1. SnVS4, freestanding sheet, biaxial in-plane strain ε = -2%: DFT-HSE06 computed band gap 0.00 eV
2. orthorhombic MoW3S8 [#25], -0.8% biaxial strain parallel to (010): PBE+D3(BJ) longest distance from W to its first shell of neighbours 2.403 Å, strain normal to the (010) plane 0.267 %
3. SrAl2ZrO6 [P4/mmm], at 6 GPa: DFT-r2SCAN volume 9.7 Å³ per atom
4. hexagonal Ni2Pd [#194]: DFT (LDA) density of states within about 0.2 eV of the Fermi level 2.034 states/eV per atom, spin polarisation near the Fermi level -66.94 %, largest spin moment on one atom 0.631 μB
5. rhombohedral GaInSeTe [#160]: r2SCAN+D3(BJ) lattice constant a 4.047 Å, lattice constant c 25.32 Å, density 5.427 g/cm³, mean distance to the nearest neighbour 2.632 Å
6. trigonal W2NiNaO8 [#164]: PBE+U lattice constant a 5.846 Å, lattice constant c 6.343 Å
7. monoclinic In4Sb3I3 [#10], -2.25% biaxial strain parallel to (001): optB86b-vdW density of states at the Fermi level 0.323 states/eV per atom
8. CsCl-type ruthenium aluminide, +3% (001) biaxial strain, out-of-plane dimension fixed: DFT-PBE (remark: without LO-TO splitting) highest zone-center phonon frequency 276 cm⁻¹
9. CaNdCoO4 [Cmcm]: PBE+U lattice constant a 5.299 Å, lattice constant b 11.94 Å, lattice constant c 5.311 Å
10. tetragonal SnRuSr2O6 [#127]: SevenNet-0 (machine-learned potential) volume 13.2 Å³ per atom
11. tetragonal In3Ru [#136]: DFT-PBE volume 23.1 Å³ per atom
12. orthorhombic VTa3S10 [#38]: DFT-PBEsol volume 27.1 Å³ per atom
13. MnAl2Te4 [I-42m], +5.4% shear strain between [001] and [100]: DFT-PBE mean electron effective mass 0.72 electron masses
14. tetragonal In4La3Ge [#140], -0.75% biaxial strain parallel to (110): DFT-PBEsol density of states within about 0.4 eV of the Fermi level 0.622 states/eV per atom, energy relative to the unstrained cell 0.682 meV/atom, mean in-plane stress, positive in tension -0.420 GPa
15. Ti3VO8 [Cmmm], +2.4% biaxial strain in the (001) plane, other dimensions held: TPSS net magnetic moment 0.08 μB per atom
16. trigonal GaScN2 [#156]: GW (G0W0@PBE) computed smallest direct gap 3.023 eV
17. rhombohedral ZnMgO2 [#160], -0.8% biaxial strain parallel to (0001): rigid-ion Morse (force field) energy relative to the unstrained cell 1.125 meV/atom, mean in-plane stress, positive in tension -1.915 GPa
18. tetragonal SnGeSi14 [#111]: SCAN (remark: doubtful: it includes the strain energy of another functional's geometry) formation energy 0.05 eV per atom
19. TiC3O8 [C2]: DFT-r2SCAN density 3.301 g/cm³, mean distance to the nearest neighbour 1.414 Å, lattice constant a 5.780 Å, lattice constant b 5.806 Å, lattice constant c 6.355 Å, β of the conventional cell 91.43 °
20. trigonal Pb3Ge5 [#156]: DFT-PBEsol density of states within about 0.2 eV of the Fermi level 0.352 states/eV per atom
21. orthorhombic Zn3SSe2 [#36]: DFT-PBE computed band gap 1.62 eV
22. monoclinic BiSbTe3 [#12]: r2SCAN+D3(BJ) formation energy -0.14 eV per atom
23. trigonal AlRhCo [#156]: MACE-MPA-0 (machine-learned potential) formation energy -0.27 eV per atom
24. tetragonal SnInTe2 [#123], +1% biaxial strain parallel to (001): DFT (LDA) lowest optical phonon at the zone centre (negative if imaginary) 32.07 cm⁻¹